- SiF<sub>3</sub>N(CH<sub>3</sub>)<sub>2</sub>* → SiF<sub>2</sub>N(CH<sub>3</sub>)<sub>2</sub>* + F* step on the Si-terminated PtSi(011) slab (axes b < a < c): harmonic transition-state theory on RPBE//rev-vdW-DF2 (remark: the reactant is unbound in this method, so this means little) log10 of the forward rate coefficient in s⁻¹ at 200 °C 6.3, log10 of the forward rate coefficient in s⁻¹ at 300 °C 7.3, log10 of the forward rate coefficient in s⁻¹ at 400 °C 8.1
- gas-phase reaction CoCp(CO)(NH3) → CoCp(NH3) + CO: a collision-limit estimate on CCSD(T)//PBE0-D3(BJ) (remark: not checked against measurements; a ground state's spin is unsure; the program warned about an electronic state) upper-bound log10 k(p→∞) at 200 °C, with k in s⁻¹ 3.9, upper-bound log10 k(p→∞) at 300 °C, with k in s⁻¹ 6.2, upper-bound log10 k(p→∞) at 400 °C, with k in s⁻¹ 7.8
- hexagonal trisilicon tetranitride (space group P6<sub>3</sub>/m), β-Si<sub>3</sub>N<sub>4</sub> type, (10-10) biaxial tension with equal in-plane strains, zero stress along the plane normal: GGA-PBEsol (remark: past the peak, where the crystal may have given way) true stress averaged over the two in-plane directions at ε<sub>biax</sub> = 12% 32.3 GPa
- interstitial H in amorphous In-Ga-Zn oxide (In:Ga:Zn = 2:3:1), mean over 9 sites with 1 In + 1 Ga around the hydroxyl's O: HSE (remark: a learned potential made the glass; not checked against measurements) lowest single-hop barrier, charge +1, proton hopping to another O 0.69 eV
- gas-phase dissociative electron attachment e⁻ + SiMe2I2 → SiMe2I⁻ + I: r2SCAN-D4//ωB97X-D3(BJ) (remark: not checked against measurements) thermochemical threshold at 0 K 1.57 eV
- 4-atom Cu cluster on CH<sub>3</sub>-terminated Si(111), with one CH<sub>3</sub> per top-layer Si atom, lowest total energy among the structures sampled, no cluster-surface reaction: GGA-PBEsol (remark: the same calculation in r2SCAN+rVV10 missed its lab check; an atom lies within the surface; may include a change of the surface itself; includes the cost of raising sunken adatoms to the surface) single-atom removal energy, referenced to an isolated adatom on the surface 0.29 eV
- amorphous InGaZnO_x (In/Ga/Zn molar ratio 1/2/1), O atom (bonded to 1 In, 1 Ga and 1 Zn; 2.85 Å from the defect) at interstitial H (charge +1; as a hydroxyl; nearest metals Zn at 2.3 Å, Ga at 2.5 Å, In at 2.7 Å, Zn at 2.8 Å and Ga at 3.0 Å): r²SCAN (remark: not checked against measurements; a learned potential made the glass; includes a lasting rearrangement of the glass; without the cell's charged background, about 0.2 eV higher per unit of positive charge; with the core hole its sign may differ) initial-state ΔBE(O 1s) vs. the O mean in the defect-free film -0.53 eV, defect-induced initial-state shift in the O 1s binding energy of the same atom -0.25 eV
- monoclinic Al<sub>7</sub>InN<sub>8</sub> (space group Cm), substitutional Ru on the Al site, chemically ordered alloy, 4b position with a first shell of 4 N at a mean radius of 1.90 Å, each μ fixed at its elemental-phase value: HSE (remark: a hybrid suits this metal reservoir poorly; not checked against measurements) E<sub>f</sub>(q = -2, E<sub>F</sub> = E<sub>VBM</sub>) 13.38 eV
- amorphous InGaZnO_x (In/Ga/Zn molar ratio 1/1/4), O atom (bonded to 1 Ga and 3 Zn at 1.88 to 2.20 Å), quenched sample no. 1, free of defects: LAK on r2SCAN geometries (remark: such values missed their lab check; a learned potential made the glass) ¹⁷O QCC (C_Q) -2.31 MHz
- amorphous InGaZnO_x (In/Ga/Zn molar ratio 3/1/2), O atom (bonded to 4 In; 3.84 Å from the defect) at interstitial H (charge -1; as H on metal; nearest metals Zn at 1.6 Å, Zn at 1.7 Å, Ga at 3.1 Å, In at 3.3 Å and In at 3.3 Å): r²SCAN (remark: not checked against measurements; a learned potential made the glass; usually not the lowest form at this charge; without the cell's charged background, about 0.2 eV higher per unit of positive charge; with the core hole its sign may differ) initial-state ΔBE(O 1s) vs. the O mean in the defect-free film -0.02 eV, defect-induced initial-state shift in the O 1s binding energy of the same atom -0.04 eV
- Zr(NMe2)4 adsorbed on bare Ru(0001), coverage 0.99 per nm², intact: rev-vdW-DF2 shortest adsorbate–surface Zr–Ru distance 2.87 Å
- gas-phase dissociative electron attachment e⁻ + ZrCpMe2 → ZrCpMe + CH3⁻: ωB97M-V//ωB97X-D3(BJ) (remark: not checked against measurements) thermochemical threshold at 0 K 3.00 eV
- wurtzite gallium mononitride, interstitial Mo atom, total magnetic moment 2 μB for q = +2 and 1 μB for q = +1: HISS (remark: such values missed their lab check) Franck–Condon energy E<sub>FC</sub> in final charge state +2, from the ground-state geometry of initial charge state +1 0.73 eV, S (q = +2, from the q = +1 geometry) 38, effective vibrational energy ħΩ of the charge +2 state along the +2/+1 configuration coordinate 16 meV, Franck–Condon energy E<sub>FC</sub> in final charge state +1, from the ground-state geometry of initial charge state +2 0.72 eV, S (q = +1, from the q = +2 geometry) 36, effective vibrational energy ħΩ of the charge +1 state along the +2/+1 configuration coordinate 17 meV
- a-SiO<sub>2</sub> functionalized with OH at 4.1 groups/nm², N atom (in C7H11NZr; bonded to 2 C and Zr; accepting an H bond from O) of the adsorbed product of the step O-H* + O-Zr(C5H5)(NMe2)2* → (O)2Zr(C5H5)(NMe2)* + HNMe2 (earlier: ZrCp(NMe2)3 binds at O-H and loses NMe2 as HNMe2), 0.69 nm⁻² coverage: r2SCAN+rVV10 (remark: one small patch, and a learned potential made the glass; the surface is metastable, as it has a lower form; the product may have lower forms) minimum bond distance r<sub>min</sub>(N–C) 1.46 Å, longest N-C bond distance 1.47 Å, nitrogen–zirconium bond length 2.09 Å, H···A distance as acceptor A in O–H···A 1.79 Å, vertical offset Δz from the highest non-H atom of the pre-adsorption surface 1.4 Å
- N on an inner site of S in free-standing monolayer TiS3: HSE lowest-energy charge state for a mid-gap Fermi level 0.00 e, highest stable charge state 1 e, lowest accessible stable charge state q -1 e
- hydroxylated monoclinic ZrO<sub>2</sub>(-111) with 4.5 bridging OH nm⁻², reaction O-H* + HfCp2Cl2 → O-Hf(C5H5)Cl2* + CpH (HfCp2Cl2 = dichlorobis(cyclopentadienyl)hafnium), surface cell area 1.33 nm²: optB88-vdW//r2SCAN+rVV10 (remark: not checked against measurements; other bonds change too; the gaseous product is hardly bound there) reaction energy to the adsorbed products, relative to the separated reactants -0.94 eV
- Gd-doped layered hexagonal Ga<sub>0.75</sub>Sc<sub>0.25</sub>N (8.33% of cation sites, layers held flat), 0 GPa, Ga<sub>32</sub>Sc<sub>12</sub>Gd<sub>4</sub>N<sub>48</sub> quasirandom supercell, single configuration: HSE06 on r2SCAN+rVV10 geometries (remark: not checked against measurements; 4f levels left out) valence-band maximum relative to that of the wurtzite phase, aligned at the anions 0.82 eV, conduction-band offset relative to the wurtzite phase, aligned at the anions -0.14 eV
- solid Zn4(C4H10NO)3(OMe)(Me)4 (C4H10NO has SMILES CCN([O-])CC), molecular crystal, space group R3, 1 formula unit per primitive cell: rev-vdW-DF2 average Zn–O bond length 2.083 Å, average Zn–C bond length 1.968 Å, average Zn–N bond length 2.117 Å, intermolecular d<sub>min</sub>(C···H) 2.82 Å, closest intermolecular H···H contact 2.39 Å, closest intermolecular C···C contact 3.59 Å
- neutral He atom interacting with a neutral La atom in vacuum, zero of energy at infinitely separated atoms, lowest electronic state obtained: scalar-relativistic Hartree-Fock (remark: not checked against measurements) pair potential V(r) at r = 0.1 Å 7571.2 eV, pair potential V(r) at r = 0.125 Å 5251.3 eV, pair potential V(r) at r = 0.15 Å 3851.5 eV, pair potential V(r) at r = 0.2 Å 2288.0 eV, pair potential V(r) at r = 0.25 Å 1453.3 eV, pair potential V(r) at r = 0.3 Å 968.1 eV
- bare Al(111), surface Al atom (bonded to 8 Al, and to O of the adsorbate; level with the adsorbate-free surface's top heavy atom; one of 2 alike) beside the adsorbed product of the step MoO2Cl2 → MoOCl2* + O*, coverage 0.91 per nm²: r2SCAN+rVV10 (remark: the product may have lower forms) shortest Al–Al bond 2.79 Å, maximum bond distance r<sub>max</sub>(Al–Al) 2.87 Å, interatomic distance of the Al-O bond (substrate to adsorbate) 1.84 Å
- amorphous Ga-Zn-O with Ga:Zn = 1:5, Zn atom (bonded to 4 O; 3.38 Å from the defect) at an O vacancy holding one H (charge -1; as H on metal; the missing O was bonded to 2 Ga and 1 Zn; nearest metals Ga at 1.7 Å, Zn at 1.8 Å, Ga at 2.5 Å, Zn at 3.1 Å and Zn at 3.3 Å): r²SCAN (remark: such values missed their lab check; a learned potential made the glass; metals trap two of the electrons, and in HSE06 such forms are almost never as stable as charge +1) ⁶⁷Zn C_Q -24.7 MHz, asymmetry parameter η of the electric field gradient tensor 0.64
- amorphous In<sub>2</sub>O<sub>3</sub>, In atom (bonded to 5 O; 3.67 Å from the defect) at an O vacancy (charge +2; the missing O was bonded to 4 In; nearest metals In at 2.2 Å, In at 2.5 Å, In at 2.9 Å, In at 3.0 Å and In at 3.6 Å): r²SCAN (remark: such values missed their lab check, which had only other elements; a learned potential made the glass) indium-115 quadrupolar coupling C_Q -139 MHz, asymmetry parameter η of the electric field gradient tensor 0.45
- Si2ON2 (space group Cmc21), As on Si's site, with the pure elements as reservoirs: r2SCAN with HSE06 band edges (remark: not checked against measurements) defect formation enthalpy with the Fermi energy at midgap 6.06 eV, defect charge state q (E<sub>F</sub> at midgap) 1 e
- CH3NH2 adsorbed on Mo(321): detailed balance with unit sticking on RPBE//rev-vdW-DF2 (remark: the same calculation in rev-vdW-DF2 missed its lab check on binding energies) log10 k<sub>des</sub>(200 °C) in s⁻¹ 8.7, log10 k<sub>des</sub>(300 °C) in s⁻¹ 10.0, log10 k<sub>des</sub>(400 °C) in s⁻¹ 10.8